[r2SCAN] niobium nitride NbN [No. 109]: softest optical mode frequency at q = 0 (negative if unstable) = 220.2 cm⁻¹
[PET-OMAD-S (machine-learned potential)] yttrium scandium indium nitride YSc₂InN₄ [No. 8]: softest optical mode frequency at q = 0 (negative if unstable) = 99.25 cm⁻¹
[PET-MAD-S 1.6+D3(BJ) (machine-learned potential)] Al2SeS [P3m1], +1.6% biaxial strain in the (0001) plane: softest optical mode frequency at q = 0 (negative if unstable) = 26.03 cm⁻¹
[MACE-MPA-0 (machine-learned potential)] CuInSSe [No. 25], [100] axis strained by -2.25%, remaining dimensions unchanged: softest optical mode frequency at q = 0 (negative if unstable) = 53.38 cm⁻¹
[PBE] W₂SiC [No. 123], with the lattice vectors of Ta₂SiC: softest optical mode frequency at q = 0 (negative if unstable) = -142.2 cm⁻¹
[r2SCAN] CaCdPI [No. 25], P = 1 GPa: softest optical mode frequency at q = 0 (negative if unstable) = 31.70 cm⁻¹
[PET-OMAD-S (machine-learned potential)] B5AlSb6 [P3m1]: softest optical mode frequency at q = 0 (negative if unstable) = 41.67 cm⁻¹
[r2SCAN] barium titanium lead oxide Ba₂TiPbO₆ [No. 123]: softest optical mode frequency at q = 0 (negative if unstable) = -310.2 cm⁻¹
[MACE-MPA-0 (machine-learned potential)] niobium aluminum nitride NbAlN₂ [No. 164], ε_biax = +2.4% in the (0001) plane, all other strains zero: softest optical mode frequency at q = 0 (negative if unstable) = 130.2 cm⁻¹
[non-SCC DFTB (tight binding)] orthorhombic tridymite (SiO2) [C2221], +2% biaxial strain in the (001) plane: softest optical mode frequency at q = 0 (negative if unstable) = 52.88 cm⁻¹
[MACE-MPA-0 (machine-learned potential)] TaSbSe5 [I4mm]: softest optical mode frequency at q = 0 (negative if unstable) = -39.84 cm⁻¹
[PBEsol] C11b NbSi2 [I4/mmm]: softest optical mode frequency at q = 0 (negative if unstable) = 268.6 cm⁻¹
[LDA] Sb₂AlAs₃ [No. 156]: softest optical mode frequency at q = 0 (negative if unstable) = -27.62 cm⁻¹
[MACE-MPA-0+D3(BJ) (machine-learned potential)] Sb₂Te₃, 2D sheet, biaxial in-plane strain ε = +3%: softest optical mode frequency at q = 0 (negative if unstable) = 49.12 cm⁻¹
[PBEsol] RbBr2I [P4/mmm]: softest optical mode frequency at q = 0 (negative if unstable) = -31.00 cm⁻¹
[MACE-MPA-0 (machine-learned potential)] Bi₂O₂Se [No. 139], P = 1.5 GPa: softest optical mode frequency at q = 0 (negative if unstable) = 43.30 cm⁻¹
[PET-MAD-S 1.6+D3(BJ) (machine-learned potential)] yttrium scandium nitride YSc₂N₃ [No. 164]: softest optical mode frequency at q = 0 (negative if unstable) = 152.4 cm⁻¹
[PET-OMat-S (machine-learned potential)] Ti-W-Ru compound Ti₃W₃Ru₇ [No. 160]: softest optical mode frequency at q = 0 (negative if unstable) = -83.14 cm⁻¹
[MACE-MPA-0 (machine-learned potential)] YOCl [P4/nmm], on the lattice of CeOCl: softest optical mode frequency at q = 0 (negative if unstable) = -36.75 cm⁻¹
[PET-OMat-S (machine-learned potential)] Co-Ag compound CoAg₃ [No. 25]: softest optical mode frequency at q = 0 (negative if unstable) = 69.12 cm⁻¹
[PET-OMat-S+D3(BJ) (machine-learned potential)] cesium cadmium fluoride CsCdF₃ [No. 221], with the lattice vectors of CsPbF₃: softest optical mode frequency at q = 0 (negative if unstable) = 39.84 cm⁻¹
[PET-MAD-S 1.6 (machine-learned potential)] marcasite-type NiSb₂: softest optical mode frequency at q = 0 (negative if unstable) = 83.70 cm⁻¹
[MACE-MPA-0 (machine-learned potential)] Ti-Mo-Co-Al compound TiMoCo₂Al₄ [No. 25]: softest optical mode frequency at q = 0 (negative if unstable) = 74.91 cm⁻¹
[PET-MAD-S 1.6 (machine-learned potential)] Hf2Ta3C5 [R-3m]: softest optical mode frequency at q = 0 (negative if unstable) = 77.95 cm⁻¹